ZrIr2Zn (space group P4/mmm), -0.75% (110) biaxial strain; r2SCAN+SOC; DOS within ~0.2 eV of EF: 0.212 states/eV per atom; average vF: 5.430 10⁵ m/s; energy difference ΔE with respect to the unstrained lattice: 2.296 meV atom⁻¹; half-trace of the in-plane stress tensor (compression negative): -3.117 GPa
HfZrAuZn (space group P4mm); r2SCAN+SOC; DOS within ~0.2 eV of EF: 0.831 states/eV per atom; average vF: 2.663 10⁵ m/s
Si3C (space group P-4m2); DFT-r2SCAN; DOS within ~0.2 eV of EF: 0.086 states/eV per atom
Co2GaGe (space group Fm-3m), +4.5% (001) biaxial strain; WC; DOS within ~0.2 eV of EF: 0.536 states/eV per atom; average vF: 3.499 10⁵ m/s; DOS spin polarization near EF: 15.19 %; maximum local spin moment: 0.628 μB
In3GaBi4 (space group P-4m2); r2SCAN+SOC; DOS within ~0.2 eV of EF: 0.129 states/eV per atom
BaCaCuGa (space group R3m); DFT-PBEsol; DOS within ~0.2 eV of EF: 0.720 states/eV per atom; average vF: 3.244 10⁵ m/s; ħω_p (directional average): 2.895 eV; Drude ħω_p (ab-plane component): 2.980 eV; free-carrier plasma energy in the c direction: 2.716 eV; direction-averaged ρλ: 24.80 10⁻¹⁶ Ω m²
HfTa3C4 (space group Cmmm); DFT-r2SCAN; DOS within ~0.2 eV of EF: 0.286 states/eV per atom
TaNi2Cu (space group I-4m2); HSE12s; DOS within ~0.2 eV of EF: 0.833 states/eV per atom; average vF: 2.305 10⁵ m/s
ScNbGa (space group P4/nmm); DFT (LDA); DOS within ~0.2 eV of EF: 0.650 states/eV per atom
Hf2TiTe6 (space group P-3m1), -1% (0001) biaxial strain; r2SCAN+D3(BJ); DOS within ~0.2 eV of EF: 0.305 states/eV per atom; energy difference ΔE with respect to the unstrained lattice: 1.983 meV atom⁻¹; half-trace of the in-plane stress tensor (compression negative): -1.065 GPa
BaRh3B2 (space group P6/mmm), +1% (0001) biaxial strain; DFT-r2SCAN; DOS within ~0.2 eV of EF: 0.280 states/eV per atom; energy difference ΔE with respect to the unstrained lattice: 3.318 meV atom⁻¹; half-trace of the in-plane stress tensor (compression negative): 3.810 GPa
TaNbCSe2 (space group C2/m); HSE06+D3(BJ); DOS within ~0.2 eV of EF: 0.145 states/eV per atom
ZrTi3C4 (space group I4/mmm); DFT-PBEsol; DOS within ~0.2 eV of EF: 0.149 states/eV per atom
MnCr2CuN (space group P4/mmm); DFT (LDA) (remark: doubtful); DOS within ~0.2 eV of EF: 1.318 states/eV per atom; DOS spin polarization near EF: -13.55 %; maximum local spin moment: 2.568 μB
Mo2Al (space group I4/mmm); DFT-HSE06; DOS within ~0.2 eV of EF: 0.619 states/eV per atom; average vF: 4.511 10⁵ m/s
Sc3C2 (space group R-3c); DFT-PBEsol; DOS within ~0.2 eV of EF: 0.704 states/eV per atom; modulus of rigidity (Hill average): 65.69 GPa; modulus of elasticity (Hill average): 169.3 GPa; elastic constant C11: 212.0 GPa; elastic constant C12: 102.3 GPa; elastic constant C13: 83.39 GPa
NiW3B4 (space group Cm), shear strain of +3.6% between the [100] and [010] directions; HISS; DOS within ~0.2 eV of EF: 0.217 states/eV per atom; energy difference ΔE with respect to the unstrained lattice: 9.350 meV atom⁻¹; shear stress component: 8.460 GPa
GeSe (space group Cmcm); r2SCAN+rVV10; DOS within ~0.2 eV of EF: 0.079 states/eV per atom
Mg4AuTl (space group I422); HLE17; DOS within ~0.2 eV of EF: 0.355 states/eV per atom
tau-MnAl, -0.5% axial strain in the [100] direction; DFT-HSE06; DOS within ~0.2 eV of EF: 0.335 states/eV per atom; DOS spin polarization near EF: -43.69 %; maximum local spin moment: 3.924 μB; vs experiment: unstrained MnAl (τ, P4/mmm): ordered moment 1.94 μB (for Mn)
Ba2Au2Zn (space group Immm); WC; DOS within ~0.2 eV of EF: 0.500 states/eV per atom
In2AlP2Bi (space group P-3m1); PBEsol+D3; DOS within ~0.2 eV of EF: 0.357 states/eV per atom
Nb4InGeN2 (space group P-6m2); DFT-r2SCAN; DOS within ~0.2 eV of EF: 0.453 states/eV per atom
NbSnS2Se2 (space group P-3m1); HSE06+D3(BJ); DOS within ~0.2 eV of EF: 0.289 states/eV per atom; modulus of rigidity (Hill average): 34.65 GPa; modulus of elasticity (Hill average): 84.58 GPa; elastic constant C11: 154.6 GPa; elastic constant C12: 40.18 GPa; elastic constant C13: 18.19 GPa